DFT results

1. Sc$_{2}$YN$_{3}$ (Immm): PET-OMat-S (machine-learned potential) (remark: without LO-TO splitting) highest Γ-point phonon frequency 531 cm⁻¹
2. NbNa$_{3}$O$_{8}$ (I$\bar{4}$2m): SevenNet-0 (machine-learned potential) (remark: without LO-TO splitting) highest Γ-point phonon frequency 852 cm⁻¹